Computed values

| crystal | space group | case | method | result |
|---|---|---|---|---|
| monoclinic CrRbI3 | C2/m, no. 12 | ferromagnetic (001) planes stacked antiferromagnetically | HLE16 | largest local magnetic moment (spin contribution) 4.113 μ_B |
| rhombohedral HfMnF6 | R-3, no. 148 | - | PBEsol+SOC | largest local magnetic moment (spin contribution) 4.577 μ_B; largest orbital moment magnitude on any atom 0.004 μ_B |
| trigonal MnLiRb2H6 | P-3m1, no. 164 | - | CAM-B3LYP | largest local magnetic moment (spin contribution) 1.722 μ_B |
| AmO2 | Fm-3m | +1.5% biaxial strain in the (001) plane | PBEsol+SOC | largest local magnetic moment (spin contribution) 4.863 μ_B; largest orbital moment magnitude on any atom 1.652 μ_B |